When double perovskite Ba2GdNbO6 (space group I4/m) is calculated with r²SCAN, the formation energy per atom is -3.35 eV/atom.

We ran DD-RSH-CAM, with the vacuum from r2SCAN+rVV10 on the (001) facet of CdAl2Te4 (space group I-42m) and found that its ionization energy (IE) calculated with the DD-RSH-CAM hybrid functional is 5.35 eV and its EA (DD-RSH-CAM) is 2.94 eV.

We ran r²SCAN on KNaMoO4 (space group Pnma) and found that its calculated band gap Eg is 5.02 eV.

We ran r2SCAN with spin-orbit coupling on AgCuAl2Te4 (space group P-4m2) and found that its r2SCAN spin splitting at the valence band maximum is 0.000 meV, its Rashba spin-orbit coupling strength at the top of the valence band in r2SCAN is 0.06 eV Å, its CB-edge spin splitting Δc from r2SCAN is 2 meV, its r²SCAN conduction-band-edge Rashba constant is 0.20 eV Å and its r²SCAN single-axis weight of the spin polarisation at the bottom of the conduction band is 50 %.